DFT (PBEsol) predicts that a (110)-oriented surface of AlNiPtMg [F-43m] (17.0 Å film) has a theoretical band gap of 0.0 eV.

DFT (PBEsol) gives the (101) surface of ScTiP [P4/nmm] (13.1 Å film) an electron work function of 3.1 eV.

DFT (PBEsol) gives Ba2CN2I2 [C2/m] a hole effective mass (harmonic mean over directions) of 1.141 m_0, a polycrystalline shear modulus in the Voigt-Reuss-Hill approximation of 9.07 GPa, a Hill Young's modulus EH of 24.75 GPa, a νH of 0.364 and a longitudinal wave velocity of the polycrystalline aggregate of 3.006 km s⁻¹.

HSE06 hybrid DFT gives Sb incorporated on the Ti sublattice (15-fold site) in Mn5Si3-type pentatitanium trisilicide (1 in 20) a substitution energy of 2.9 eV.

DFT (PBEsol) gives Al incorporated on the Nb sublattice in niobium monoxide (NbO) [Pm-3m] (1 in 12) a substitution energy of 0.8 eV.

TM gives a (100)-oriented surface of IrLaSbO [P4/nmm] (8.4 Å film) (remark: doubtful: it includes the strain energy of another functional's geometry) a γ_surf of 1.2 J/m^2.

DFT (PBEsol) gives Ba incorporated on the Cs sublattice (next to 2 Br, 3 Cl and 1 H) in Cs4HCl2Br [P2/m] (1 in 16) a substitution energy of 0.7 eV.

r2SCAN meta-GGA predicts that In incorporated on the Cd sublattice in Cd4Pt2Ba [P4_2/mnm] (1 in 16) has an average DOS within approximately ±0.4 eV of the Fermi level of 0.337 states/eV per atom.

WC gives a neutral In antisite on the Ru site in In3RuY2 [P6_3/mmc] (36-atom cell, from the pure elements) (remark: doubtful: it includes the strain energy of another functional's geometry) an energy of formation of 0.0 eV.

HSE06 hybrid DFT predicts that a (110)-oriented surface of Ge3Se4 [C2/m] (7.1 Å film) has an average DOS within approximately ±0.2 eV of the Fermi level of 0.254 states/eV per atom.

MEAM (force field) predicts that a (10-10)-oriented surface of FeMn [P-3m1] (6.3 Å film) has a γ_surf of 1.8 J/m^2.

r²SCAN+rVV10 gives vanadium incorporated on the Mn sublattice in Ni2CoMn [P4/mmm] (1 in 8) (remark: doubtful: it includes the strain energy of another functional's geometry) a substitution energy of 0.2 eV.

DFT (PBEsol) predicts that CuPtSc [I4mm] has an elastic stiffness c13 of 112.1 GPa, an elastic stiffness c33 of 251.8 GPa, an elastic stiffness c44 of 55.29 GPa and a νH of 0.379.

HSE06 hybrid DFT gives a neutral O self-interstitial in lanthanum titanium trioxide (LaTiO3) [R-3c] (30-atom cell, from the pure elements) (remark: doubtful: it includes the strain energy of another functional's geometry) an energy of formation of -2.9 eV.

r²SCAN-L predicts that NiCo5Ir [I4mm] has a theoretical band gap of 0.0 eV.

r2SCAN meta-GGA gives a (100)-oriented surface of Cu5Ru [C2/m] (7.7 Å film) an average nearest-neighbor distance ⟨dNN⟩ of 2.476 Å, a distance between the top and bottom atomic planes of the slab of 6.233 Å and a minimum nearest-neighbour distance of 2.452 Å.

DFT-LDA predicts that W incorporated on the Ta sublattice in Al2RhTa [P4/mmm] (1 in 8) has an average DOS within approximately ±0.4 eV of the Fermi level of 0.372 states/eV per atom.

BEEF-vdW predicts that a (10-10)-oriented surface of Au6SrSi [R-3m] (9.7 Å film) (remark: doubtful: it includes the strain energy of another functional's geometry) has a γ_surf of 0.5 J/m^2.

r2SCAN meta-GGA gives AlAuTi [I4mm] a volume of 16 Å³ per atom.

r2SCAN meta-GGA predicts that a neutral Pd vacancy (8-fold site) in Sr2Pd3InSn4 [P-4m2] (30-atom cell, from the pure elements) has an energy of formation of 1.2 eV.

r²SCAN+rVV10 gives a (010)-oriented surface of K2S2O5 [P2_1/m] (9.2 Å film) an ionization energy of 5.9 eV.

DFT-LDA predicts that a (100)-oriented surface of AgNiLaSi2 [P4/nmm] (6.3 Å film) (remark: doubtful) has an average DOS within approximately ±0.2 eV of the Fermi level of 0.759 states/eV per atom.

PET-OMat-S+D3(BJ) (machine-learned potential) predicts that Te substituting for Br (site 1 of 3) in ZrIBr2 [Amm2] (1 in 16) has a substitution energy of 1.4 eV.

r2SCAN meta-GGA predicts that a neutral Ga vacancy (site 1 of 2) in AlGa3P2Sb2 [Amm2] (32-atom cell) has a theoretical energy of the lowest unoccupied state relative to the highest occupied state of 0.000 eV.